HSE06-D3(BJ)//r2SCAN+rVV10 with a ωB97M-V cluster correction predicts that the etch step (*Ge)2GeCl2 + HCl(g) → (*Ge)GeCl3 + *GeH (HCl breaking the Ge-Ge back bond; once the site has reacted with 1 HCl) on Ge(111), with one H on each top Ge atom (1.25 nm² cell) (remark: not checked against measurements) has an E$_{ads}$ = E(surface + reactant) − E(surface) − E(reactant) of -0.25 eV and a reaction energy ΔE$_r$ (product relative to isolated reactants) of -0.01 eV.

LC-ωPBE-D3(BJ)/SMD//B3LYP-D4 predicts that the aqueous-phase reaction of Si(OH)$_3$-OH with water that breaks the Si–O bond (neat H₂O, associative path, 4 added explicit H₂O) (remark: this method missed its lab check; the change with temperature is unreliable) has a log10 of the pseudo-first-order Eyring rate constant per bond in s⁻¹ at 80 °C in pure water of -1.7 and a log10 of the pseudo-first-order Eyring rate constant per bond in s⁻¹ at 160 °C in pure water of -1.0.

r2SCAN+rVV10//rev-vdW-DF2 gives the reaction Al(CH3)3* + RuF5* → Al(CH3)3F* + RuF4* on Ru(0001) (remark: the same calculation in rev-vdW-DF2 missed its lab check; a lower path, on which other bonds change too, may exist; the barrier may be far too high, as the top wasn't joined to the reactant; no saddle, as the path falls straight to the products; further bonds break past the saddle) a barrier along the proposed path, relative to the separately adsorbed reactants of 0.58 eV.

B3LYP-D4/C-PCM predicts that the second transition state in the aqueous oxidation of the Si-C bond of SiF3-CH2SiH3 (a cluster model of SiC or SiCO) by HO2⁻ (3 further explicit waters, etchant at 1 mol/L, multistep oxidation; at this point: Si-O forms) has an internuclear distance of the scissile Si–C bond to the leaving group of 1.894 angstrom, an imaginary-mode frequency ν$_i$ (magnitude) of 66 cm-1, a r(Si–O, forming) of 2.594 angstrom and a bond angle between the attacking and departing groups of 81 °.